{"compound": "RbVP2S7", "space_group": "C2", "system": "(10-1) surface, ending in P over S, from the bulk band edges", "method": "r²SCAN+rVV10", "ionization energy [eV]": 5.6}
{"compound": "Sc2Ge1.8Si0.2O7", "space_group": "C2/m", "system": "random alloy", "method": "DFT-HSE06", "calculated SOC-corrected band gap [eV]": 6.41, "calculated E_g^dir [eV]": 6.43, "calculated E_g bowing factor [eV]": -0.24}
{"compound": "spinel ZnIn2O4", "space_group": "Fd-3m", "system": "Sn on In's site", "method": "DFT-HSE06", "(+/0) defect level above the top of the valence band [eV]": 2.92, "(+/0) defect level below the bottom of the conduction band [eV]": 0.03}
{"compound": "Zr5Te6", "space_group": "P-3m1", "system": "(11-20) surface, ending in Zr3Te6 over Zr", "method": "r²SCAN+rVV10", "electron work function [eV]": 4.4}
{"compound": "cubic ordered Mg0.75Hg0.25Te", "space_group": "P-43m, no. 215", "system": "H interstitial defect (H_i), defect formation energy minimized over growth conditions", "method": "r²SCAN+rVV10 with HSE06 band edges", "ΔE_f(q = +1) with the Fermi energy at the VBM [eV]": 0.55, "ΔE_f(q = -1) with the Fermi energy at the VBM [eV]": 3.19}
{"compound": "Ba2Ir0.733Sn0.267O4", "space_group": "I4/mmm", "system": "random alloy", "method": "DFT-r2SCAN", "volume [Å^3/atom]": 16}
{"compound": "tetragonal CaRu2Ge2", "space_group": "I4/mmm, no. 139", "system": "single silicon impurity atom", "method": "DFT-r2SCAN", "remark": "it replaces Ge; with a chemical potential of -1.0 eV for the replaced atom", "heat of solution ΔH_sol from the pure element [eV]": -1.59}
{"compound": "bixbyite In2O3", "system": "Fe interstitial migration, charge state +3, unpaired electrons: 5", "method": "RPA+ on HSE06's orbitals", "remark": "this method missed its lab check", "three-dimensional diffusion barrier [eV]": 1.21}
{"compound": "hexagonal GeO2", "system": "N–vacancy defect pair (N_O–Vac_O)", "method": "DFT-HSE06", "remark": "N_O–v_O(+1) has rearranged away from the named sites; N_O–v_O(0) has rearranged away from the named sites", "(+/0) defect level above the top of the valence band [eV]": 3.39, "(+/0) defect level below the bottom of the conduction band [eV]": 2.08}
{"compound": "hexagonal Nb2RhAl3(10-11)", "space_group": "P63/mmc, no. 194", "system": "outermost layer Rh, subsurface 2 Al and, on the other side, outermost layer 2 Al, subsurface Nb", "method": "DFT-r2SCAN", "avg. surface energy γ_s [J m-2]": 2.39, "isotropic part of the mean tensile surface stress [N/m]": 2.5}
{"compound": "cubic TaV4W(100)", "space_group": "F-43m, no. 216", "system": "outermost layer a half layer of Ta, subsurface 2 V", "method": "DFT-r2SCAN", "surface energy γ [J m-2]": 3.3}
{"compound": "Sb", "space_group": "Pm-3m", "system": "(210) surface, ending in half a plane of Sb over Sb", "method": "r²SCAN+rVV10", "outward displacement of the outermost Sb atoms relative to the slab centre [angstrom]": -0.08}
{"compound": "hexagonal MoRu3", "space_group": "P-6m2, no. 187", "system": "single copper impurity atom", "method": "DFT-r2SCAN", "remark": "it replaces Mo; with a chemical potential of 0.0 eV for the replaced atom", "heat of solution ΔH_sol from the pure element [eV]": 0.01}
{"compound": "CuAu-I ordered InGaAs2", "space_group": "P-4m2", "system": "Be on Ga's site next to S on As's site, an ordered alloy", "method": "DFT-HSE06", "total magnetisation (charge state 0) [μB]": 0}
{"compound": "tetragonal ordered Cd0.2Zn0.8Se", "space_group": "I-4m2, no. 119", "system": "Se self-interstitial (Se_i)", "method": "r²SCAN with HSE06 band edges", "unpaired electron count at charge +1": 1, "unpaired electron count at charge 0": 0.00}
{"compound": "CuSi2P3", "space_group": "Cc", "system": "Mg on Cu's site, in the growth that favours it most", "method": "r²SCAN with HSE06 band edges", "remark": "further charges may be stable", "ΔE_f(q = +1) with the Fermi energy at the VBM [eV]": 0.18, "ΔE_f(q = 0) with the Fermi energy at the VBM [eV]": 1.13}
{"compound": "rhombohedral Sr6YRh(BO3)6(10-11)", "space_group": "R-3, no. 148", "system": "outermost layer a half layer of YO2, subsurface B", "method": "DFT-r2SCAN", "outward displacement of the outermost Y atoms relative to the slab centre [angstrom]": -0.27, "outward displacement of the outermost O atoms relative to the slab centre [angstrom]": 0.33}
{"compound": "tetragonal FeAl", "space_group": "P4/mmm, no. 123", "system": "single scandium impurity atom", "method": "DFT-r2SCAN", "remark": "it replaces Fe; with a chemical potential of -0.19 eV for the replaced atom", "heat of solution ΔH_sol from the pure element [eV]": 0.36}
{"compound": "orthorhombic LaPdAl2(001)", "space_group": "Cmcm, no. 63", "system": "outermost layer Al, subsurface LaPd", "method": "DFT-r2SCAN", "electron work function [eV]": 3.9}
{"compound": "ScTa4C4", "space_group": "I4/m", "system": "(101) surface, ending in Ta over C and Ta", "method": "DFT-r2SCAN", "surface energy γ [J m-2]": 3.1}
{"compound": "monoclinic Ag2CdSiSe3S", "space_group": "Cm, no. 8", "system": "S vacancy defect (Vac_S), defect formation energy minimized over growth conditions", "method": "r²SCAN+rVV10 with HSE06 band edges", "formation energy (E_F = E_g/2) [eV]": 1.32}
{"compound": "PdSi0.25Ge0.75", "space_group": "Pnma, no. 62", "system": "random solid solution", "method": "DFT-r2SCAN", "average Pd–Ge bond length [angstrom]": 2.58, "average Pd–Si bond length [angstrom]": 2.52, "average Ge–Ge nearest-neighbor distance [angstrom]": 2.92, "average Ge–Si bond length [angstrom]": 2.90, "average Si–Si nearest-neighbor distance [angstrom]": 2.89}
{"compound": "PtSiBi", "space_group": "R-3m", "method": "r²SCAN+rVV10", "volume [Å^3/atom]": 21}
{"compound": "monoclinic AlV3O9", "space_group": "C2/c, no. 15", "system": "Si incorporated on the Al sublattice (Si_Al)", "method": "r²SCAN with HSE06 band edges", "remark": "further charges may be stable", "unpaired electron count at charge +1": 0.00, "unpaired electron count at charge 0": 1}
{"compound": "BaSn0.75Nb0.25O3", "space_group": "Pm-3m, no. 221", "system": "random solid solution", "method": "DFT-r2SCAN", "alloy mixing energy E_mix [meV atom⁻¹]": 11.0, "ΔH_mix/[x(1 − x)] [eV per shared site]": 0.293, "spin magnetisation per atom [μB per atom]": 0.04, "mass per unit volume [g/cm³]": 6.97, "excess volume over the linear Vegard interpolation between end members [%]": 1.1}
{"compound": "hexagonal Ca6Sn2Ge(10-10)", "space_group": "P-62m, no. 189", "system": "outermost layer a half layer of Ca2Ge, subsurface Ca", "method": "DFT-r2SCAN", "electron work function [eV]": 2.6}
{"compound": "tetragonal ordered Mg0.5Hg0.5Te", "space_group": "I-42d, no. 122", "system": "La incorporated on the Hg sublattice (La_Hg)", "method": "r²SCAN+rVV10 with HSE06 band edges", "(+/−) defect level above the top of the valence band [eV]": 1.48, "(+/−) defect level below the bottom of the conduction band [eV]": 0.15}
{"compound": "orthorhombic Al5As3S3", "space_group": "Pmm2, no. 25", "system": "N incorporated on the S sublattice (N_S), Wyckoff site 2h, x = 0.5, y = 0.34, z = 0.27", "method": "r²SCAN with HSE06 band edges", "remark": "further charges may be stable", "(0/−) defect level above the top of the valence band [eV]": 0.64, "(0/−) defect level below the bottom of the conduction band [eV]": 1.67}
{"compound": "Ba3MoO6", "space_group": "C2/m", "system": "O vacancy", "method": "DD-RSH-CAM", "remark": "further charges may be stable; The perfect crystal gains by a distortion that a defect or a carrier set off in another calculation, so it is probably unstable at 0 K, and these numbers are for the undistorted form", "(2+/+) defect level above the top of the valence band [eV]": 3.51, "(2+/+) defect level below the bottom of the conduction band [eV]": 0.94}
{"compound": "orthorhombic BaGeO3", "space_group": "P212121, no. 19", "system": "O vacancy defect (Vac_O), Wyckoff position 4a (0.24, 0.1, 0.59)", "method": "r²SCAN with HSE06 band edges", "remark": "further charges may be stable", "(2+/0) defect level above the top of the valence band [eV]": 2.37, "(2+/0) defect level below the bottom of the conduction band [eV]": 3.12}
{"compound": "MoO0.128S1.872", "space_group": "R3m, no. 160", "system": "random solid solution", "method": "r²SCAN+rVV10", "volume [Å^3/atom]": 18}
{"compound": "monoclinic InGaZnO4", "space_group": "P2/m, no. 10", "system": "Li–Li defect pair (Li_Zn–Li_Zn), atomically ordered alloy", "method": "DFT-HSE06", "remark": "the host may rearrange around Li_Zn–Li_Zn(0)", "(0/−) defect level above the top of the valence band [eV]": 0.68, "(0/−) defect level below the bottom of the conduction band [eV]": 2.30}